DFT results

Within ωB97M-V//r2SCAN+rVV10, InMe3 adsorbed on hydroxylated wurtzite ZnO(0001), with 5.6 bridging OH per nm² (coverage 0.92 per nm², reacted: split into InC2H6 (on O) and CH3 (on Zn), 1 In-C bond opened) (remark: not checked against measurements; the slab has an unscreened polarization field; other products may be lower) is found to have an energy of reactive adsorption from the gas phase, negative for exothermic adsorption of -2.09 eV. Within RPBE-D3//r2SCAN+rVV10, SiH3 adsorbed on silicon (100)-(2×1) with one OH and one H on every dimer, the OH groups lined up on the same side of the row (coverage 0.85 per nm², reacted: SiOH4 (with OH from the surface, unbound)) (remark: not checked against measurements; other products may be lower) is found to have an energy of reactive adsorption from the gas phase, negative for exothermic adsorption of -0.98 eV. Within r2SCAN+rVV10, HNCO on α-cristobalite SiO2(101) with 4.9 single silanols per nm² (coverage 0.61 per nm², reacted: CH2NO2 (with OH from the surface, on Si)) (remark: this method missed its lab check; other products may be lower) is found to have an energy of reactive adsorption from the gas phase, negative for exothermic adsorption of -0.64 eV. Within r2SCAN+rVV10, COS adsorbed on bare Ru(0001) (coverage 0.99 per nm², reacted: split into CO (on Ru) and S (on Ru), 1 S-C bond opened) (remark: this method missed its lab check; other products may be lower) is found to have an energy of reactive adsorption from the gas phase, negative for exothermic adsorption of -4.41 eV. Within ωB97M-V//r2SCAN+rVV10, AlMe3 adsorbed on Si0.5Ge0.5(100)-(2×1), with one Cl on each dimer atom (coverage 0.82 per nm², reacted: split into AlC2H6Cl (with Cl from the surface, on Cl) and CH3 (on Si), 1 Al-C bond opened) (remark: not checked against measurements; one random arrangement of the alloy; counts from the monomer, though the vapour can be largely dimers; other products may be lower) is found to have an energy of reactive adsorption from the gas phase, negative for exothermic adsorption of -1.76 eV. Within vdW-DF2, CF2/RuAl(110), clean surface (coverage 1.00 per nm², reacted: split into CF (on Ru) and F (on Al), 1 C-F bond opened) (remark: the same calculation in r2SCAN+rVV10 missed its lab check; other products may be lower) is found to have an energy of reactive adsorption from the gas phase, negative for exothermic adsorption of -3.88 eV. Ta(NMe2)5 adsorbed on bare α-Al2O3(0001) (coverage 0.73 per nm², reacted: split into TaC8H24N4 (on Al and O) and C2H6N (on Al), 1 Ta-N bond opened) was studied in HSE06-D3//r2SCAN+rVV10 (remark: not checked against measurements; other products may be lower), where its energy of reactive adsorption from the gas phase, negative for exothermic adsorption equals -4.72 eV. Within r2SCAN+rVV10, SiH2Cl2 adsorbed on bare β-Ga2O3(010) (coverage 0.73 per nm², reacted: split into SiH2 (on O) and 2 × Cl (on Ga), 2 Si-Cl bonds opened) (remark: not checked against measurements; the surface is metastable, as it has a lower form; other products may be lower) is found to have an energy of reactive adsorption from the gas phase, negative for exothermic adsorption of -4.04 eV. CF4/c-TaN(100), clean surface, distorted (coverage 0.65 per nm², reacted: split into CF2 (on Ta) and 2 × F (on Ta), 2 C-F bonds opened) was studied in rev-vdW-DF2 (remark: the same calculation in r2SCAN+rVV10 missed its lab check; the thin slab distorts; the surface is metastable, as it has a lower form; other products may be lower), where its energy of reactive adsorption from the gas phase, negative for exothermic adsorption equals -4.13 eV. SiMeCl3 adsorbed on hydroxylated monoclinic HfO2(-111), with 2.3 terminal OH and 2.3 bridging OH per nm² (coverage 0.76 per nm², reacted: split into SiCH3Cl2 (on Hf and O) and Cl (on Hf), 1 Si-Cl bond opened) was studied in HSE06-D3//r2SCAN+rVV10 (remark: not checked against measurements; other products may be lower), where its energy of reactive adsorption from the gas phase, negative for exothermic adsorption equals -2.69 eV. the B2H6 adsorption complex on clean Ir(111) (coverage 0.98 per nm², reacted: split into B2H3 (on Ir) and 3 × H (on Ir), 4 B-H bonds opened) was studied in rev-vdW-DF2 (remark: the same calculation in r2SCAN+rVV10 missed its lab check), where its energy of reactive adsorption from the gas phase, negative for exothermic adsorption equals -2.78 eV. Within r2SCAN+rVV10, WCl5 on TiN(111) with the next N layer replaced by a full layer of O (coverage 1.08 per nm², reacted: split into WCl4 (unbound) and Cl (on Ti), 1 W-Cl bond opened) (remark: not checked against measurements; an idealized termination; other products may be lower) is found to have an energy of reactive adsorption from the gas phase, negative for exothermic adsorption of -1.14 eV. HBr on amorphous Si2N2O with 1.7 NH2/nm², 3.4 OH/nm² and 3.4 NH/nm² (coverage 0.85 per nm², reacted: split into Br (unbound) and H (on N), 1 Br-H bond opened) was studied in RPBE-D3//r2SCAN+rVV10 (remark: not checked against measurements; one small patch, and a learned potential made the glass; the surface is metastable, as it has a lower form; other products may be lower), where its energy of reactive adsorption from the gas phase, negative for exothermic adsorption equals -1.14 eV. HCl/In0.5Ga0.5As(110), clean surface (coverage 0.69 per nm², reacted: split into Cl (on In) and H (on As), 1 Cl-H bond opened) was studied in RPBE-D3//r2SCAN+rVV10 (remark: the same calculation in r2SCAN+rVV10 missed its lab check; the alloy is an ordered stand-in; other products may be lower), where its energy of reactive adsorption from the gas phase, negative for exothermic adsorption equals -0.95 eV. HF on AlN(10-10) with full NH2 coverage of the top Al atoms and full H coverage of the top N atoms (one per atom) (coverage 1.08 per nm², reacted: split into F (unbound) and H (on N), 1 F-H bond opened) was studied in RPBE-D3//r2SCAN+rVV10 (remark: not checked against measurements), where its energy of reactive adsorption from the gas phase, negative for exothermic adsorption equals -1.02 eV. Within r2SCAN+rVV10, the ethanol/Ti(0001) adsorption system with a clean substrate surface (coverage 0.84 per nm², reacted: split into C2H5O (on Ti) and H (on Ti), 1 O-H bond opened) (remark: this method missed its lab check; the slab's magnetism is unchecked; the slab's magnetism is probably much exaggerated; other products may be lower) is found to have an energy of reactive adsorption from the gas phase, negative for exothermic adsorption of -3.82 eV. SiH3(NMe2) adsorbed on Ge(100)-(2×1), with one Cl on each dimer atom (coverage 0.78 per nm², reacted: split into SiC2H8NCl (with Cl from the surface, unbound) and H (on Ge), 1 Si-H bond opened) was studied in r2SCAN+rVV10 (remark: not checked against measurements; other products may be lower), where its energy of reactive adsorption from the gas phase, negative for exothermic adsorption equals -0.90 eV. Within ωB97M-V//r2SCAN+rVV10, NF3 adsorbed on hydroxylated bixbyite Y2O3(111), with 3.1 bridging OH per nm² (coverage 0.52 per nm², reacted: split into NO (with O from the surface, on O and Y) and 3 × F (on Y), 3 F-N bonds opened) (remark: not checked against measurements; other products may be lower) is found to have an energy of reactive adsorption from the gas phase, negative for exothermic adsorption of -6.78 eV. XeF2 precursor or reactant on an unpassivated monoclinic ZrO2(-111) surface (coverage 0.75 per nm², reacted: split into Xe (on Zr) and 2 × F (on Zr), 2 Xe-F bonds opened) was studied in ωB97M-V//r2SCAN+rVV10 (remark: not checked against measurements; other products may be lower), where its energy of reactive adsorption from the gas phase, negative for exothermic adsorption equals -3.18 eV. Within r2SCAN+rVV10, the BCl3 adsorption complex on clean Mo(110) (coverage 0.89 per nm², reacted: split into BCl (on Mo) and 2 × Cl (on Mo), 2 B-Cl bonds opened) (remark: this method missed its lab check; other products may be lower) is found to have an energy of reactive adsorption from the gas phase, negative for exothermic adsorption of -4.83 eV. the NF3 adsorption complex on clean Co(0001) (coverage 1.19 per nm², reacted: split into N (on Co) and 3 × F (on Co), 3 F-N bonds opened) was studied in r2SCAN+rVV10 (remark: this method missed its lab check; other products may be lower), where its energy of reactive adsorption from the gas phase, negative for exothermic adsorption equals -9.04 eV.